Calculated properties

r²SCAN run on GeS2 (P42/nmc) finished: crystallographic density D_x = 3.26 g/cm³, E_hull (compound itself excluded from the hull) = 40 meV per atom, cohesive energy (E_coh) = 3.60 eV per atom; vs experiment: GeS2 (orthorhombic, Fdd2): density 3.01 g/cm³; GeS2 (phase not stated): cohesive energy 3.63 eV per atom (heats of formation)
r²SCAN run on InPO4 (I41/a) finished: crystallographic density D_x = 5.72 g/cm³, cohesive energy (E_coh) = 5.03 eV per atom; vs experiment: InPO4 (Cmcm): density 4.9 g/cm³
r2SCAN+rVV10 run on CsSc8Si2Te8 (P2/m) finished: crystallographic density D_x = 4.68 g/cm³, E_hull (compound itself excluded from the hull) = 44 meV per atom, cohesive energy (E_coh) = 4.67 eV per atom, electronic density of states at the Fermi level N(E_F) = 0.13 per eV per atom
r2SCAN+rVV10 run on MgTe (Fm-3m), no spin finished: crystallographic density D_x = 4.85 g/cm³, cohesive energy (E_coh) = 3.15 eV per atom; vs experiment: MgTe (phase not stated): cohesive energy 571 kJ/mol (heats of formation); MgTe (wurtzite, P63mc): density 3.85 g/cm³
r2SCANh run on Sr11Ta3O18 (C2/c) finished: crystallographic density D_x = 6.04 g/cm³, E_hull (compound itself excluded from the hull) = 38 meV per atom
r2SCAN+rVV10 run on GdZn2RuN16H32Cl8 (P2/m) finished: crystallographic density D_x = 2.67 g/cm³, E_hull (compound itself excluded from the hull) = 187 meV per atom, cohesive energy (E_coh) = 3.42 eV per atom
r²SCAN run on Hf2Tl2C (P63/mmc) finished: crystallographic density D_x = 13.00 g/cm³, E_hull (compound itself excluded from the hull) = 87 meV per atom, cohesive energy (E_coh) = 5.39 eV per atom, electronic density of states at the Fermi level N(E_F) = 0.30 per eV per atom
PBEsol run on Ta3Nb2S2 (I4/mmm) finished: crystallographic density D_x = 11.35 g/cm³, E_hull (compound itself excluded from the hull) = 11 meV per atom, electronic density of states at the Fermi level N(E_F) = 0.45 per eV per atom
r²SCAN run on Ba4Sr4CaCd3Mo4O24 (P-1) finished: crystallographic density D_x = 6.01 g/cm³, E_hull (compound itself excluded from the hull) = 13 meV per atom, cohesive energy (E_coh) = 5.38 eV per atom
r²SCAN run on Na4Ga3Ge3O12(OH) (R3c) finished: crystallographic density D_x = 3.36 g/cm³, E_hull (compound itself excluded from the hull) = 12 meV per atom, cohesive energy (E_coh) = 4.58 eV per atom
r²SCAN run on ordered BeGe0.5Si0.5N2 (I-42m) finished: crystallographic density D_x = 4.16 g/cm³, E_hull (compound itself excluded from the hull) = 7 meV per atom, cohesive energy (E_coh) = 5.49 eV per atom
r2SCAN+rVV10 run on Ca7Mg2Sb2Te6 (P-3m1) finished: crystallographic density D_x = 4.19 g/cm³, E_hull (compound itself excluded from the hull) = 39 meV per atom, cohesive energy (E_coh) = 3.92 eV per atom